1. Si [Fd-3m], Mg on Si's site at the 90° Shockley partial, Burgers vector 1/6⟨112⟩, line along ⟨110⟩, glide plane (111), core structure: glide set, with the double-period reconstruction, one defect per 15.4 Å of line: HSE06 on r²SCAN geometries (remark: not checked against measurements) bulk defect level (0/-1) above Ev 0.45 eV, bulk defect level (-1/-2) above Ev 0.81 eV
2. a-InGaZnO4 model prepared by cooling at 270 K/ps, O atom (bonded to 1 In, 2 Ga and 1 Zn at 1.88 to 2.28 Å), pristine, quenched model 6: LAK on r²SCAN geometries (remark: such values missed their lab check; a learned potential made the glass) ¹⁷O quadrupole coupling constant (C_Q) 3.33 MHz
3. clean Si(001)-(2×1) with a subsurface Ga atom under the reaction site, reaction SiH3CH3(g) → SiH2CH3* + H* (dissociative adsorption) at the two atoms of one dimer (bare Si and bare Si), surface cell area 2.36 nm²: rev-vdW-DF2//r²SCAN+rVV10 (remark: r2SCAN+rVV10 missed its lab check on barriers) ΔE‡ (from the adsorbed state) 0.42 eV, ETS relative to separated reactants -0.12 eV, activation energy of the reverse reaction 1.95 eV, overall barrier height, largest energy difference between any state and a later, higher one 0.42 eV
4. a-In-Zn-O (cation ratio In:Zn = 1:1), O atom (bonded to 2 In and 2 Zn; 2.79 Å from the defect) at an O vacancy holding two H (charge +2; as one H on metal and a hydroxyl; the missing O was bonded to 2 In and 1 Zn; nearest metals Zn at 1.9 Å, In at 2.0 Å, In at 2.3 Å, In at 3.2 Å and In at 3.4 Å): r2SCAN (remark: not checked against measurements; a learned potential made the glass; without the cell's charged background, about 0.2 eV higher per unit of positive charge; with the core hole its sign may differ) ΔEB(O 1s, initial state) with respect to the pristine-film O average 0.04 eV, initial-state chemical shift of the O 1s XPS binding energy from the same atom's defect-free value 0.14 eV
5. sublimation 1/2 In2(NMe2)4(Me)2(s) → InC5H15N2(g), hypothetical molecular crystal built by substitution in the Ga analogue's structure, P21/c, 4 f.u. in the primitive cell, crystallographic disorder replaced by an ordered arrangement: r²SCAN+rVV10//rev-vdW-DF2 (remark: the same calculation in rev-vdW-DF2 missed its lab check on differences between like compounds; the real compound may be bridged, and far less volatile) sublimation energy excluding zero-point and thermal contributions 163.6 kJ mol⁻¹, subl. enthalpy (298 K, ΔE_static − 2RT approximation) 158.6 kJ mol⁻¹
6. O3 precursor or reactant on a dried a-SiO2 film surface with strained, exposed Si and 1.4 free OH/nm², molecularly adsorbed at 0.69 per nm²: ωB97M-V//r²SCAN+rVV10 (remark: the same calculation in r2SCAN+rVV10 missed its lab check; one small patch, and a learned potential made the glass; the surface is metastable, as it has a lower form) energy of adsorption, negative when adsorption is favorable 0.12 eV
7. N2O on O-precovered Mo(110) (half monolayer, threefold hollows, 2×1 periodicity), molecularly adsorbed at 0.89 per nm²: r²SCAN+rVV10 (remark: at best metastable, as a reacted form is lower in r2SCAN+rVV10) deformation energy of the surface 0.81 eV, E_def(adsorbate) 3.61 eV, interaction energy between the distorted adsorbate and distorted surface -5.52 eV, non-local dispersion part of the adsorption energy -0.32 eV, ΔE_ZPE on adsorption 0.01 eV, highest harmonic vibrational frequency of the adsorbate 1103 cm^-1
8. reaction Ru(chd)* → Ru* + chd* on Ru(0001), chd: 1,3-cyclohexadiene: rev-vdW-DF2 (remark: this method missed its lab check) activation barrier relative to the adsorbed reactant 0.52 eV
9. anatase TiO2 [I41/amd], Cu on Ti's site, charge +2, spin 5/2, about Cs symmetry: r²SCAN on HSE06 geometries (remark: a lower, rearranged state exists) N↑ − N↓ summed over all Cu atoms 1.02 electrons, N↑ − N↓ summed over all O atoms 4.10 electrons, N↑ − N↓ summed over all Ti atoms -0.12 electrons
10. gas-phase ligand exchange between Hf(CH3O)4 and Al(CH3)3 to form Hf(CH3O)3(CH3) and Al(CH3O)(CH3)2: ωB97M-V//ωB97X-D3(BJ) (remark: not checked against measurements) enthalpy of reaction at 298 K 22.7 kJ mol⁻¹, free enthalpy of reaction ΔrG at 100 °C and 1 bar 16.4 kJ mol⁻¹, free enthalpy of reaction ΔrG at 200 °C and 1 bar 13.6 kJ mol⁻¹, free enthalpy of reaction ΔrG at 300 °C and 1 bar 10.6 kJ mol⁻¹, free enthalpy of reaction ΔrG at 400 °C and 1 bar 7.4 kJ mol⁻¹
11. Si32C16O48H32 supercell representing OSG (SiCOH) with one CH2 bridge per three oxygen bridges, reaction Si-C + HCl → Si-Cl + H-C of one molecule with one Si-C bond, at one 1.9 Å bond picked for a low product, with the attacked Si bonded to 1 O and 3 C, and the leaving C to 2 H and 2 Si at angles of 108°, 109° and 117° to the bond, with the molecule beside it, before it reacts: r²SCAN+rVV10 (remark: the glass is a bond-switching model) Si–C distance (attacked atom to leaving atom) 1.89 Å, internuclear distance r between the attacked silicon and the chlorine of the attacking molecule 4.94 Å, internuclear distance r from the transferred H to the Cl of the attacking molecule 1.31 Å, d(C_leaving–H_transferred) 4.39 Å
12. SiH2Cl2···N2H4 precursor complex on the gas-phase protolysis pathway to SiH2ClNHNH2 + HCl, singlet state: r²SCAN-D4//ωB97X-D3(BJ) (remark: not checked against measurements) 298 K enthalpy referenced to the isolated reactants -27.7 kJ mol⁻¹
13. the gas-phase reaction Al(Me-amd)(CH3)2 → Al(CH3)2 + Me-amd, Me-amd: N,N'-dimethylacetamidinate: PBE0-D3(BJ) (remark: not checked against measurements) reaction enthalpy at 298 K 480.0 kJ mol⁻¹, ΔS_reaction (T = 298 K, P = 1 bar) 187 J/(mol K)
14. β-Ga2O3 (C2/m) with Sn on 2.5% of the Ga sites (9.5×10²⁰ cm⁻³), periodic array of neutral dopants, site beside 6 O, at the undoped r2SCAN lattice, no spin-orbit coupling: LAK on r²SCAN geometries (remark: not checked against measurements) Fermi energy measured from the bottom of the conduction band 1.016 eV
15. clean W(110) surface, surface W atom (bonded to 10 W, and to Mo and Cl of the adsorbate; level with the adsorbate-free surface's top heavy atom; one of 2 alike) beside the adsorbed product of the step MoCl5 → MoCl4* + Cl*, adsorbed at an areal density of 0.88/nm²: r²SCAN+rVV10 (remark: the product may have lower forms) shortest W–W bond 2.67 Å, d_max(W–W) 3.19 Å, W–Mo bond length to the adsorbate 2.50 Å, W–Cl bond length to the adsorbate 2.52 Å
16. a-Si3N4 with 4.3 NH2/nm² and 4.3 NH/nm², reaction [C4H7O2]* + Hf(NMe2)4 → NMe2* + [C4H7O2]Hf(NMe2)3 (Hf(NMe2)4 = tetrakis(dimethylamido)hafnium) at a full inhibitor layer of butanoic acid (bound by nPrCOOH + NH2* → C4H7O2* + NH3; 4.3 per nm²), 1.16 nm² surface unit cell: rev-vdW-DF2//r²SCAN+rVV10 (remark: not checked against measurements; from a constrained structure, not a true saddle; its edge-sharing tetrahedra may be unusually reactive; one patch of a glass that a learned potential made; the slab has a lower form) ETS relative to the separated reactants 4.31 eV, barrier height measured from the adsorbed state 5.00 eV
17. a free-standing (-111) film of 5 cation layers cut from monoclinic (P21/c) Hf0.5Zr0.5O2, Hf and Zr in alternate planes, at -3% biaxial strain, bare: r²SCAN+rVV10 (remark: not checked against measurements) effective coordination number in cation layer 1, counted from the surface with the higher vacuum level 5.9, effective coordination number in cation layer 2, counted from the surface with the higher vacuum level 6.8, effective coordination number in cation layer 3, counted from the surface with the higher vacuum level 6.8, effective coordination number in cation layer 4, counted from the surface with the higher vacuum level 6.8, effective coordination number in cation layer 5, counted from the surface with the higher vacuum level 5.9
18. aqueous [Mn(C4H4O6)(H2O)3], octahedral, sextet, ligand bound by 1 alcohol OH and 2 carboxyl O, protonated at alcohol O and coordinated alcohol O; ligand, in any protonation state: L-tartrate: B3LYP-D4/C-PCM with 12 explicit outer waters average bond distance between Mn and the carboxyl O of the ligand 2.175 Å, mean bond length from Mn to the ligand's alcohol OH 2.271 Å, average Mn–OH₂ bond length 2.230 Å, number of hydrogen bonds accepted from the solute by outer-shell water molecules 7, H-bond count with outer waters (solute as acceptor) 8
19. O-site Cl dopant in amorphous InGaZnO (In/Ga/Zn = 2/2/1), where the host O had one 1.86 Å bond to Ga and two bonds to In of 2.09 and 2.23 Å: HSE06 (remark: a learned potential made the glass; not checked against measurements; one site in one model; the ion has left its site, so it's more like an interstitial near a neutral vacancy) trap depth Ec − Et (-1/+1) -0.51 eV
20. cubic SrTiO3, yttrium replacing strontium: DD-RSH-CAM (remark: a further charge may be stable; this method missed its lab check) highest stable charge state 1 e, lowest charge state that is stable 0.00 e
21. (0001)-oriented α-Al2O3 with a hydroxylated surface, 15.3 bridge-bonded OH per nm², reaction O-AlMe2* + O3 → O-AlMe(CH2-OOOH)* (oxidant's insertion; following O-H* + AlMe3 → O-AlMe2* + CH4; the grafted Al is bonded to one O and one OH of the surface), surface cell area 1.37 nm²: HSE06-D3(BJ)//r²SCAN+rVV10 (remark: not checked against measurements; a higher saddle may lie on the way; one determinant describes ozone poorly) ETS relative to separated reactants 0.19 eV
22. wurtzite Al0.67Sc0.33N with Ca on 6.25% of the cation sites and compensating vacancies on 2.08% of the N sites, stress-free, one quasi-random Al29Sc16Ca3N47 cell, lowest unconstrained path found for polarization reversal in 48 formula units: HSE06 on r²SCAN+rVV10 geometries (remark: not checked against measurements) ferroelectric switching energy barrier 61.3 meV per formula unit
23. amorphous HfO2 surface with an OH density of 6.7 nm⁻², reaction [C6H6N]* + Hf(MeCp)2Me(OMe) → Me* + [C6H6N]Hf(MeCp)2(OMe) (Hf(MeCp)2Me(OMe) = methoxo(methyl)bis(methylcyclopentadienyl)hafnium) at a full inhibitor layer of aniline (bound by aniline + OH* → C6H6N* + H2O; 4.2 per nm²), 1.19 nm² supercell, gas pressure 10 Pa: transition-state theory on ωB97M-V//r²SCAN+rVV10 (remark: not checked against measurements; a higher saddle may lie on the way; from a constrained structure, not a true saddle; one patch of a glass that a learned potential made; with estimated vibrations) log₁₀ of the net reaction rate per surface site (s⁻¹) at 150 °C, side reactions ignored -23.7, log₁₀ of the net reaction rate per surface site (s⁻¹) at 250 °C, side reactions ignored -19.9, log₁₀ of the net reaction rate per surface site (s⁻¹) at 350 °C, side reactions ignored -17.4
24. amorphous In-Ga-Zn oxide (In:Ga:Zn = 1:1:2), metal with the most spin at an O vacancy (charge +1): r2SCAN (remark: not checked against measurements; a learned potential made the glass; this method's Ga and In couplings were 30 to 70% too small in two measured radicals; the isotropic part lacks core polarization; such forms are almost never the stable ones; some sites may ionize in a larger cell) isotropic ¹¹⁵In hyperfine coupling (mean over 15 sites where that is In) 3074 MHz, A_iso(¹¹⁵In) (min. of 15 sites where that metal is In) 1260 MHz, ¹¹⁵In isotropic hyperfine parameter a_iso (upper end of the range over 15 sites where that metal is In) 5084 MHz, scatter (1σ) of the isotropic ¹¹⁵In hyperfine coupling (over 15 sites where that is In) 1194 MHz, isotropic ¹¹⁵In hyperfine coupling (mean over the 9 sites where it's bonded to 4 O) 3195 MHz, isotropic ¹¹⁵In hyperfine coupling (mean over the 3 sites where it's bonded to 5 O) 1748 MHz